With optB88-vdW on rev-vdW-DF2 geometries, we obtain for an ordered monolayer of the carboxylic acid C12H25NO2 (R-COOH → RCOO* + H*, R = 11-aminoundecyl, H* on a surface anion) on uncovered (10-10) surface of hexagonal wurtzite-type ZnO (3.98 molecules per nm², 2 per cell) (remark: this kind of calculation missed its lab check; such changes were mostly too negative) a coating-induced vacuum level shift without band bending of -1.84 eV.